DFT results

Compound & Space group & Case & measured & Method & Result \\
\hline
Bi₂AuO₂I₃ & No. 67 & - & - & r2SCAN+rVV10 & theoretical density 8.16 g/cm3; decomposition energy ΔE_d (compound minus competing phases) 10 meV/atom; cohesive energy E_c 3.19 eV per atom \\
LiMn₂Rh₅Sb₂ & No. 160 & - & - & r²SCAN & theoretical density 9.78 g/cm3; cohesive energy E_c 4.54 eV per atom; N(E_F) 0.36 per eV per atom \\
CaMnN₂ & No. 43 & - & - & r²SCAN & theoretical density 4.08 g/cm3; cohesive energy E_c 4.51 eV per atom; N(E_F) 0.151 per eV per atom \\
Cs₂Li₂Hg₃S₅ & No. 8 & - & - & r2SCAN+rVV10 & theoretical density 5.52 g/cm3; decomposition energy ΔE_d (compound minus competing phases) 71 meV/atom; cohesive energy E_c 2.74 eV per atom \\
Ba3HgSn2 & Pmn21 & - & - & r2SCAN+rVV10 & theoretical density 6.11 g/cm3; decomposition energy ΔE_d (compound minus competing phases) 116 meV/atom; cohesive energy E_c 3.08 eV per atom \\
Ca₂Fe₃NiAs₄ & No. 72 & - & - & r²SCAN & theoretical density 5.56 g/cm3; decomposition energy ΔE_d (compound minus competing phases) 11 meV/atom; cohesive energy E_c 4.04 eV per atom; N(E_F) 0.21 per eV per atom \\
FeGa4N5 & Cmc21 & - & - & r2SCAN+rVV10 & theoretical density 5.95 g/cm3; decomposition energy ΔE_d (compound minus competing phases) 23 meV/atom; cohesive energy E_c 4.69 eV per atom \\
LiZr₂RuS₆ & No. 148 & - & - & r2SCAN+rVV10 & theoretical density 4.06 g/cm3; decomposition energy ΔE_d (compound minus competing phases) 118 meV/atom; cohesive energy E_c 5.25 eV per atom; N(E_F) 0.36 per eV per atom \\
Ca₄Ta₂O₉ & No. 5 & non-spin-polarized & - & r²SCAN & theoretical density 5.76 g/cm3; cohesive energy E_c 6.61 eV per atom \\
Cu2MnSn & Fm-3m & - & - & r2SCAN+rVV10 & theoretical density 8.50 g/cm3; decomposition energy ΔE_d (compound minus competing phases) 59 meV/atom; cohesive energy E_c 3.81 eV per atom; N(E_F) 0.26 per eV per atom \\
Tl₂Hg₂CdSe₄ & No. 12 & - & - & r2SCAN+rVV10 & theoretical density 7.92 g/cm3; decomposition energy ΔE_d (compound minus competing phases) 71 meV/atom; cohesive energy E_c 2.40 eV per atom \\
cobaltite (CoAsS) & - & - & density 6.28 g/cm³ (cobaltite, 298 K, X-ray cell volume) & r²SCAN & theoretical density 6.41 g/cm3; decomposition energy ΔE_d (compound minus competing phases) 6 meV/atom; cohesive energy E_c 3.99 eV per atom \\
LiBa2AuSb2 & P-6m2 & - & - & r2SCAN+rVV10 & theoretical density 6.45 g/cm3; decomposition energy ΔE_d (compound minus competing phases) 5 meV/atom; cohesive energy E_c 3.68 eV per atom \\
Li3PS4 & I-42m & - & - & r2SCAN+rVV10 & theoretical density 1.94 g/cm3; cohesive energy E_c 3.66 eV per atom \\
LuCuAs₂ & No. 129 & - & - & r²SCAN & theoretical density 8.99 g/cm3; decomposition energy ΔE_d (compound minus competing phases) 1 meV/atom; N(E_F) 0.18 per eV per atom \\
FeAl₃O₆ & No. 146 & - & - & r²SCAN & theoretical density 4.34 g/cm3; decomposition energy ΔE_d (compound minus competing phases) 42 meV/atom; cohesive energy E_c 6.11 eV per atom \\
La2SBr2 & R-3m & - & - & r2SCAN+rVV10 & theoretical density 5.16 g/cm3; decomposition energy ΔE_d (compound minus competing phases) -18 meV/atom; cohesive energy E_c 5.16 eV per atom; N(E_F) 0.34 per eV per atom \\
Ba2InBSe5 & Pm & - & - & r²SCAN & theoretical density 4.84 g/cm3; cohesive energy E_c 4.17 eV per atom \\
LiSrScF₆ & No. 5 & - & - & r²SCAN & theoretical density 3.45 g/cm3; decomposition energy ΔE_d (compound minus competing phases) 25 meV/atom; cohesive energy E_c 5.41 eV per atom \\
Ti2VFeAs2 & Immm & - & - & r²SCAN & theoretical density 6.66 g/cm3; cohesive energy E_c 4.84 eV per atom; N(E_F) 0.568 per eV per atom \\
K2Ag2HfS4 & C222 & - & - & r2SCAN+rVV10 & theoretical density 4.31 g/cm3; cohesive energy E_c 4.18 eV per atom \\
Sr₂NiRuO₆ & No. 127 & - & - & r²SCAN & theoretical density 6.15 g/cm3; decomposition energy ΔE_d (compound minus competing phases) 54 meV/atom; cohesive energy E_c 5.16 eV per atom; N(E_F) 0.22 per eV per atom \\
aragonite-type LaBO₃ & - & - & LaBO3 (high-temperature monoclinic, P21/m): density 5.12 g/cm³ (X-ray density) & r²SCAN & theoretical density 5.30 g/cm3; cohesive energy E_c 7.07 eV per atom \\
Cs₆SnI₂ & No. 128 & - & - & PBE & theoretical density 2.57 g/cm3; decomposition energy ΔE_d (compound minus competing phases) 165 meV/atom; cohesive energy E_c 1.73 eV per atom; N(E_F) 0.38 per eV per atom \\
CsRbHgCl₄ & No. 40 & - & - & r²SCAN & theoretical density 3.69 g/cm3; decomposition energy ΔE_d (compound minus competing phases) 23 meV/atom; cohesive energy E_c 2.66 eV per atom \\
Cs2CuAuSe6 & C2 & - & - & r²SCAN & theoretical density 5.28 g/cm3; decomposition energy ΔE_d (compound minus competing phases) 38 meV/atom; cohesive energy E_c 2.95 eV per atom \\
Si₂ON₂ & No. 84 & - & Si2ON2 (sinoite, Cmc21): density 2.84 g/cm³ (calculated density) & r²SCAN & theoretical density 2.46 g/cm3; decomposition energy ΔE_d (compound minus competing phases) 78 meV/atom; cohesive energy E_c 6.10 eV per atom \\
LiVBeH5 & C2/c & - & - & r²SCAN & theoretical density 1.85 g/cm3; decomposition energy ΔE_d (compound minus competing phases) 36 meV/atom; cohesive energy E_c 2.96 eV per atom \\
RbLi4GaO4 & C2221 & - & - & r²SCAN & theoretical density 3.50 g/cm3; decomposition energy ΔE_d (compound minus competing phases) 51 meV/atom; cohesive energy E_c 4.09 eV per atom \\
Sr₂NCl & No. 166 & - & - & r²SCAN & theoretical density 4.05 g/cm3; decomposition energy ΔE_d (compound minus competing phases) -95 meV/atom; cohesive energy E_c 4.10 eV per atom \\
SiB₂P₂ & No. 160 & non-spin-polarized & - & r²SCAN & theoretical density 2.83 g/cm3; cohesive energy E_c 4.98 eV per atom; N(E_F) 0.14 per eV per atom \\
Co₃SbO₆ & No. 146 & - & - & r2SCAN+U & theoretical density 6.31 g/cm3; decomposition energy ΔE_d (compound minus competing phases) 41 meV/atom \\